First-principles data

| Crystal | System | Functional | Remark | Result |
|---|---|---|---|---|
| amorphous In-Zn oxide (In:Zn = 1:1) | O atom (bonded to 2 In and 2 Zn; 2.89 Å from the defect) at an O vacancy (charge 0; the missing O was bonded to 1 In and 3 Zn; nearest metals Zn at 1.4 Å, Zn at 1.8 Å, Zn at 1.9 Å, In at 2.3 Å and Zn at 3.0 Å) | LAK on r2SCAN geometries | such values missed their lab check; a learned potential made the glass | quadrupole coupling C_Q of ¹⁷O -2.02 MHz |
| a-InGaZnO4 cooled at a rate of 270 × 10¹² K/s | O atom (bonded to 1 In and 2 Ga; 3.99 Å from the defect) at interstitial H (charge -1; as a hydroxyl; nearest metals Ga at 2.5 Å, Zn at 2.6 Å, Ga at 2.6 Å, In at 2.8 Å and Ga at 3.0 Å) | DFT-r2SCAN | such values missed their lab check; a learned potential made the glass; metals trap two of the electrons, and in HSE06 such forms are almost never as stable as charge +1; includes a lasting rearrangement of the glass | quadrupole coupling C_Q of ¹⁷O 3.31 MHz; field-gradient asymmetry η 0.32 |
| amorphous phase of In-Ga-Zn-O with 3:1:1 cation stoichiometry | O atom (bonded to 3 In and 1 Zn; 2.97 Å from the defect) at an O vacancy holding one H (charge -1; as H on metal; the missing O was bonded to 2 In and 2 Zn; nearest metals Ga at 1.6 Å, In at 1.6 Å, Zn at 2.1 Å, Ga at 3.2 Å and Zn at 3.4 Å) | HSE06 on r2SCAN geometries | such values missed their lab check; a learned potential made the glass; it may ionize in a larger cell; metals trap two of the electrons, and in HSE06 such forms are almost never as stable as charge +1 | quadrupole coupling C_Q of ¹⁷O 3.04 MHz |
| amorphous phase of In-Ga-Zn-O with 10:1:1 cation stoichiometry | O atom (bonded to 3 In at 2.07 to 2.10 Å), defect-free, quenched sample 2 | HSE06 on r2SCAN geometries | such values missed their lab check; a learned potential made the glass | quadrupole coupling C_Q of ¹⁷O 5.55 MHz |
| amorphous phase of In-Ga-Zn-O with 1:2:1 cation stoichiometry | O atom (of a hydroxyl; neighbours Ga at 2.15 Å (which has 5 O), In at 2.19 Å (6 O), In at 2.27 Å (3 O); H at 0.969 Å; 0.97 Å from the defect) at interstitial H (charge -1; as a hydroxyl; nearest metals In at 2.6 Å, Ga at 2.6 Å, In at 2.6 Å, Ga at 2.9 Å and Ga at 3.3 Å) | LAK on r2SCAN geometries | such values missed their lab check; a learned potential made the glass; metals trap two of the electrons, and in HSE06 such forms are almost never as stable as charge +1; includes a lasting rearrangement of the glass | quadrupole coupling C_Q of ¹⁷O -6.14 MHz; field-gradient asymmetry η 0.26 |
| amorphous phase of In-Ga-Zn-O with 5:1:6 cation stoichiometry | O atom (bonded to 2 In and 1 Zn; 2.87 Å from the defect) at an O vacancy holding two H (charge +2; as one H on metal and a hydroxyl; the missing O was bonded to 3 In; nearest metals In at 2.0 Å, In at 2.3 Å, In at 2.6 Å, In at 2.9 Å and In at 3.3 Å) | LAK on r2SCAN geometries | such values missed their lab check; a learned potential made the glass | quadrupole coupling C_Q of ¹⁷O 4.46 MHz |
| In2O3 in the amorphous phase | O atom (bonded to 3 In; 2.70 Å from the defect) at interstitial H (charge +1; as a hydroxyl; nearest metals In at 2.6 Å, In at 2.6 Å, In at 2.9 Å, In at 3.0 Å and In at 3.2 Å) | DFT-r2SCAN | such values missed their lab check; a learned potential made the glass | quadrupole coupling C_Q of ¹⁷O 4.39 MHz; field-gradient asymmetry η 0.40 |
| amorphous phase of In-Ga-Zn-O with 4:1:1 cation stoichiometry | O atom (bonded to 3 In and 1 Ga; to 2 In and 1 Ga without the defect; 3.05 Å from the defect) at an O vacancy holding one H (charge -1; as H on metal; the missing O was bonded to 4 In; nearest metals In at 1.8 Å, In at 2.0 Å, In at 2.6 Å, In at 2.8 Å and In at 3.4 Å) | LAK on r2SCAN geometries | such values missed their lab check; a learned potential made the glass; it may ionize in a larger cell; metals trap two of the electrons, and in HSE06 such forms are almost never as stable as charge +1 | quadrupole coupling C_Q of ¹⁷O 2.92 MHz |
| amorphous phase of In-Ga-Zn-O with 2:1:1 cation stoichiometry | O atom (bonded to 3 In at 2.08 to 2.25 Å), defect-free, quenched sample 6 | r2SCAN with semicore states | such values missed their lab check; a learned potential made the glass | quadrupole coupling C_Q of ¹⁷O 3.59 MHz |
| amorphous phase of In-Ga-Zn-O with 1:1:2 cation stoichiometry | O atom (bonded to 1 In and 2 Zn; 1.70 Å from the defect) at interstitial H (charge +1; as a hydroxyl; nearest metals Zn at 2.2 Å, Zn at 2.5 Å, In at 2.6 Å, In at 2.8 Å and In at 2.8 Å) | LAK on r2SCAN geometries | such values missed their lab check; a learned potential made the glass | quadrupole coupling C_Q of ¹⁷O 3.07 MHz |
| non-crystalline In-Ga oxide of metal composition In:Ga = 1:2 | O atom (bonded to 1 In and 2 Ga; 3.83 Å from the defect) at interstitial H (charge -1; as a hydroxyl; nearest metals Ga at 2.5 Å, In at 2.6 Å, Ga at 2.6 Å, In at 2.8 Å and Ga at 2.9 Å) | DFT-r2SCAN | such values missed their lab check; a learned potential made the glass; metals trap two of the electrons, and in HSE06 such forms are almost never as stable as charge +1; includes a lasting rearrangement of the glass | quadrupole coupling C_Q of ¹⁷O 5.71 MHz; field-gradient asymmetry η 0.43 |
| amorphous phase of In-Ga-Zn-O with 2:3:1 cation stoichiometry | O atom (bonded to 1 In and 2 Ga; 2.65 Å from the defect) at an O vacancy holding one H (charge +1; as H on metal; the missing O was bonded to 1 In, 2 Ga and 1 Zn; nearest metals Ga at 2.0 Å, Ga at 2.2 Å, Zn at 2.2 Å, In at 2.6 Å and Ga at 2.9 Å) | LAK on r2SCAN geometries | such values missed their lab check; a learned potential made the glass; includes a lasting rearrangement of the glass | quadrupole coupling C_Q of ¹⁷O 4.71 MHz |
| amorphous In-Ga-Zn oxide (In:Ga:Zn = 2:1:3) | O atom (bonded to 1 In and 2 Zn at 1.90 to 2.09 Å), defect-free, quenched sample 2 | r2SCAN with semicore states | such values missed their lab check; a learned potential made the glass | quadrupole coupling C_Q of ¹⁷O 3.12 MHz |
| amorphous phase of In-Ga-Zn-O with 1:3:2 cation stoichiometry | O atom (neighbours Ga at 1.82 Å (which has 4 O), Zn at 1.89 Å (4 O), In at 2.10 Å (5 O); 2.66 Å from the defect) at interstitial H (charge -1; as H on metal; nearest metals Zn at 1.8 Å, In at 1.9 Å, Ga at 2.7 Å, In at 3.2 Å and Ga at 3.2 Å) | HSE06 on r2SCAN geometries | such values missed their lab check; a learned potential made the glass; usually not the lowest form at this charge | quadrupole coupling C_Q of ¹⁷O 5.50 MHz; field-gradient asymmetry η 0.53 |
| amorphous phase of In-Ga-Zn-O with 2:1:2 cation stoichiometry | O atom (bonded to 2 Ga and 2 Zn at 1.83 to 2.24 Å), defect-free, quenched sample 3 | HSE06 on r2SCAN geometries | such values missed their lab check; a learned potential made the glass | quadrupole coupling C_Q of ¹⁷O 4.80 MHz |
| non-crystalline In-Zn oxide of metal composition In:Zn = 2:1 | O atom (bonded to 4 In; to 3 In without the defect; 3.40 Å from the defect) at interstitial H (charge -1; as a hydroxyl; nearest metals Zn at 2.3 Å, Zn at 2.5 Å, In at 2.7 Å, In at 2.9 Å and In at 2.9 Å) | DFT-r2SCAN | such values missed their lab check; a learned potential made the glass; it may ionize in a larger cell; metals trap two of the electrons, and in HSE06 such forms are almost never as stable as charge +1; includes a lasting rearrangement of the glass | quadrupole coupling C_Q of ¹⁷O 3.88 MHz; field-gradient asymmetry η 0.39 |
| non-crystalline In-Zn oxide of metal composition In:Zn = 1:3 | O atom (bonded to 1 In and 3 Zn at 1.95 to 2.17 Å), defect-free, quenched sample 1 | HSE06 on r2SCAN geometries | such values missed their lab check; a learned potential made the glass | quadrupole coupling C_Q of ¹⁷O -1.41 MHz |
| non-crystalline Ga-Zn oxide of metal composition Ga:Zn = 1:5 | O atom (bonded to 1 Ga and 2 Zn; 2.34 Å from the defect) at an O vacancy holding two H (charge +2; as one H on metal and a hydroxyl; the missing O was bonded to 2 Ga and 1 Zn; nearest metals Ga at 1.4 Å, Zn at 1.9 Å, Ga at 2.3 Å, Zn at 3.6 Å and Zn at 3.6 Å) | LAK on r2SCAN geometries | such values missed their lab check; a learned potential made the glass; includes a lasting rearrangement of the glass | quadrupole coupling C_Q of ¹⁷O -3.81 MHz |
| amorphous phase of In-Ga-Zn-O with 4:2:3 cation stoichiometry | O atom (bonded to 3 In; 3.91 Å from the defect) at an O vacancy holding two H (charge +2; as one H on metal and a hydroxyl; the missing O was bonded to 3 In; nearest metals In at 2.0 Å, In at 2.2 Å, In at 2.2 Å, Ga at 3.0 Å and Zn at 3.1 Å) | HSE06 on r2SCAN geometries | such values missed their lab check; a learned potential made the glass | quadrupole coupling C_Q of ¹⁷O 6.54 MHz |
| non-crystalline In-Ga oxide of metal composition In:Ga = 1:1 | O atom (bonded to 2 In and 1 Ga at 1.84 to 2.20 Å), defect-free, quenched sample 4 | LAK on r2SCAN geometries | such values missed their lab check; a learned potential made the glass | quadrupole coupling C_Q of ¹⁷O 2.59 MHz |
| amorphous phase of In-Ga-Zn-O with 1:1:4 cation stoichiometry | O atom (bonded to 3 In and 2 Zn; to 3 In and 1 Zn without the defect; 3.17 Å from the defect) at an O vacancy holding one H (charge -1; as H on metal; the missing O was bonded to 1 In and 2 Zn; nearest metals Zn at 1.9 Å, Zn at 1.9 Å, In at 2.5 Å, Zn at 3.0 Å and Ga at 3.1 Å) | HSE06 on r2SCAN geometries | such values missed their lab check; a learned potential made the glass; metals trap two of the electrons, and in HSE06 such forms are almost never as stable as charge +1; includes a lasting rearrangement of the glass | quadrupole coupling C_Q of ¹⁷O -1.08 MHz |
| amorphous phase of In-Ga-Zn-O with 1:3:6 cation stoichiometry | O atom (bonded to 1 Ga and 3 Zn; 3.18 Å from the defect) at an O vacancy holding one H (charge +1; as H on metal; the missing O was bonded to 1 Ga and 3 Zn; nearest metals Ga at 1.7 Å, Zn at 2.1 Å, Zn at 2.4 Å, Zn at 2.8 Å and Zn at 3.3 Å) | DFT-r2SCAN | such values missed their lab check; a learned potential made the glass | quadrupole coupling C_Q of ¹⁷O -3.13 MHz; field-gradient asymmetry η 0.73 |
| amorphous In-Ga-Zn oxide (In:Ga:Zn = 3:1:2) | O atom (bonded to 2 In and 1 Ga; 1.83 Å from the defect) at interstitial H (charge +1; as a hydroxyl; nearest metals Zn at 2.4 Å, In at 2.7 Å, In at 2.7 Å, In at 2.7 Å and Ga at 3.4 Å) | HSE06 on r2SCAN geometries | such values missed their lab check; a learned potential made the glass | quadrupole coupling C_Q of ¹⁷O -4.50 MHz |
| Ga2O3 in the amorphous phase | O atom (bonded to 3 Ga; 2.93 Å from the defect) at an O vacancy holding one H (charge +1; as H on metal; the missing O was bonded to 3 Ga; nearest metals Ga at 1.8 Å, Ga at 2.0 Å, Ga at 2.3 Å, Ga at 3.1 Å and Ga at 3.2 Å) | LAK on r2SCAN geometries | such values missed their lab check; a learned potential made the glass | quadrupole coupling C_Q of ¹⁷O 5.94 MHz |